{"formula": "trigonal Al₃P₂As", "sg": "P3m1, trigonal", "case": "uniaxial [0001] strain of +1%", "xc": "GFN1-xTB (tight binding)", "E_strained − E_unstrained [meV per atom]": 0.759, "uniaxial stress (tension positive) [GPa]": 1.127}